Crystal, Space group, Case, Functional, Remark, Result
Cr1 Ir6 Zr1, P4/mmm, -, MACE-MPA-0 (machine-learned potential), -, V/N 15 A^3/atom
Fe5 Ga3, Cmmm, -, PET-OMat-S (machine-learned potential), doubtful: it relaxed to a cell whose proportions differ from the given one's by over 8%, V/N 12 A^3/atom
MgCdRh8Zn4Si2, I4/mmm, +1.5% shear strain between [001] and [100], r2SCAN+D3(BJ)-ATM+SOC, -, N(E) within ~0.4 eV of EF 0.317 states/eV per atom
Nb1 Ni2, Fd3̄m, -, PET-OMat-S (machine-learned potential), -, longitudinal sound velocity vl (polycrystalline) 5.902 km/s; transverse wave speed cT in a polycrystalline solid 3.090 km/s; θD from elastic constants 437.7 K
Co5 Cu2 Pd1, R3m, -, PBEsol, -, E_f 0.1 eV atom⁻¹
Au7Pb, Fm-3m, -, r2SCAN, -, bulk modulus K 125 GPa
Ba2SrTi3O9, Amm2, -, LDA, -, average electron effective mass 0.65 m_0
Ca1 Ir1 Mg2, Cmcm, "+1% biaxial strain in the (001) plane, other dimensions held", SCAN+rVV10, -, theoretical band gap 0.0 eV
In7 Te10, R32, -0.75% biaxial strain in the (0001) plane, PBEsol, -, elastic strain energy 0.426 meV per atom; mean in-plane stress σ∥ (positive = tensile) -0.245 GPa
N1 Sc1 Ti2, R3m, -, optPBE-vdW, -, E_f -0.9 eV atom⁻¹
Cr2 Mn1 Pb1 Se6, R3, -, BLYP, doubtful: it includes the strain energy of another functional's geometry, E_f -0.4 eV atom⁻¹
Al1 As1 Ga5 N5, P3m1, -, r2SCAN+rVV10, -, N(E) within ~0.4 eV of EF 0.080 states/eV per atom